Calculated properties

Crystal & Symmetry & Case & Method & Result \\
\hline
BaMgCu2P2 & P-3m1 & +0.5% biaxial strain in the (11-20) plane & BEEF-vdW & V/N 19.3 Å³/atom \\
KRb3Pd2H4 & Amm2, No. 38 & -2.4% uniaxial strain along [010], other dimensions held & HSE06 & minimum optical phonon frequency ω$_{min}$ at the Γ point (imaginary modes negative) 42.85 cm-1 \\
W2IrPt & P4/mmm & - & PBEsol & density of electronic states g(E) within roughly 0.2 eV on either side of the Fermi level 0.573 states/eV per atom; average v$_F$ 4.804 10⁵ m/s; G$_{VRH}$ 189.4 GPa; Young's modulus (Voigt–Reuss–Hill average) 479.9 GPa; direction-averaged Drude plasma frequency 5.956 eV; free-carrier plasma energy in the ab plane 6.653 eV \\
K$_2$HfCl$_2$I$_4$ & C2/m & uniaxial strain ∥ [001]: -2.4% & SevenNet-0 (machine-learned potential) & V/N 39.5 Å³/atom \\
potassium lanthanum sulfide & R$\bar{3}$m & uniaxial strain ∥ [1$\bar{1}$00]: -3% & PBEsol+D3 & computed E$_g$ (direct) 2.504 eV \\
InB$_4$P$_3$As$_2$ & I$\bar{4}$m2 & - & PBEsol & density of electronic states g(E) within roughly 0.2 eV on either side of the Fermi level 0.269 states/eV per atom \\
Pd5PtGe3 & Amm2 & - & r2SCAN & ρ$_{calc}$ 11.51 g/cm³; mean nearest-neighbor separation 2.517 angstrom; cell parameter a 3.581 angstrom; b 11.48 angstrom; lattice parameter c 6.632 angstrom; mean interatomic distance between platinum and its 10 nearest neighbouring atoms 2.758 angstrom \\
TiTa$_2$Ru$_3$ & P4/mmm & - & PET-OMAD-S (machine-learned potential) & V/N 15.0 Å³/atom \\
Nb$_2$W$_3$C$_2$N$_3$ & P3m1 & - & PBEsol & stiffness matrix element C33 816.6 GPa; stiffness matrix element C44 225.2 GPa; Poisson's ratio from the Hill-averaged bulk and shear moduli 0.233; aggregate compressional wave velocity V$_P$ 7.357 km s⁻¹; isotropic aggregate V$_S$ 4.341 km s⁻¹; Debye characteristic temperature from elastic data 655.4 K \\
antiperovskite Lu$_3$InN & - & - & HSE06 & formation energy from the elements -1.07 eV atom⁻¹ \\
Ca2BiSb2 & Immm & - & r2SCAN & minimum optical phonon frequency ω$_{min}$ at the Γ point (imaginary modes negative) 55.81 cm-1 \\
Ga$_4$AlAsSb$_4$ & R3m & - & r2SCAN & density of electronic states g(E) within roughly 0.2 eV on either side of the Fermi level 0.029 states/eV per atom \\